DFT results

Within GGA-PBEsol, Sc$_3$AlN$_4$ (I4/mmm) (-1% biaxial strain in the (001) plane) (remark: doubtful: the gap is so narrow that the bands may be inverted) is found to have a hole mass (harmonic mean over directions) of 0.298 m_e.
Within GLLB-SC, iron pyrite (FeS$_2$) (remark: doubtful) is found to have a hole mass (harmonic mean over directions) of 1.973 m_e.
hexagonal sodium antimonide was studied in r²SCAN, where its hole mass (harmonic mean over directions) equals 0.354 m_e.
Within PBE+D3, Al$_2$PSb (P$\bar{4}$m2) (+0.75% uniaxial strain along [001]) is found to have a hole mass (harmonic mean over directions) of 0.240 m_e.